Simulation summary

Ge2SSe in P21/m, -0.8% uniaxial strain along [100] / rev-vdW-DF2 / directionally averaged hole effective mass (harmonic mean): 0.454 m_0 / strain energy: 0.139 meV atom⁻¹ / stress along the uniaxial loading direction (positive for tension): -0.173 GPa
TiGeO4 in P21/c, #14, at the lattice parameters of SnGeO4 / PBE / directionally averaged hole effective mass (harmonic mean): 1.990 m_0
NbTaLiKO6 in C2, #5, at the lattice parameters of LiAgTaNbO6 / WC / directionally averaged hole effective mass (harmonic mean): 1.798 m_0
PbZrO2Se in P4/mmm, at 5 GPa / optB88-vdW / directionally averaged hole effective mass (harmonic mean): 0.164 m_0
MgPbS2 in R3m, #160 / rev-vdW-DF2 / directionally averaged hole effective mass (harmonic mean): 0.753 m_0
tetragonal zinc difluoride, under biaxial strain of +2.4% in the (001) plane / PBE (remark: doubtful) / directionally averaged hole effective mass (harmonic mean): 1.732 m_0
6H-SiC in P63mc, -1.6% biaxial strain in the (0001) plane / PBEsol / directionally averaged hole effective mass (harmonic mean): 0.725 m_0; vs measured: SiC (6H, P63mc): hole mass 1 m_e (p-type, Hall measurements)
boron nitride (BN) in P63/mmc, #194, under biaxial strain of +3.6% in the (0001) plane / rVV10 (remark: doubtful) / directionally averaged hole effective mass (harmonic mean): 1.227 m_0
AlGaP2 in Cm, #8, under uniaxial strain of +1.2% in the [010] direction / mBJ / directionally averaged hole effective mass (harmonic mean): 0.446 m_0
Pb2STe in C2/m, #12 / PBE / directionally averaged hole effective mass (harmonic mean): 0.344 m_0
TiSi2O6 in C2, #5, +2% biaxial (100) strain at constant perpendicular cell length / PBE / directionally averaged hole effective mass (harmonic mean): 2.721 m_0 / strain energy: 2.217 meV atom⁻¹ / ⟨σ_∥⟩ (tension positive): 1.067 GPa
MoW3S5Se3 in Pm, #6 / LDA / directionally averaged hole effective mass (harmonic mean): 0.819 m_0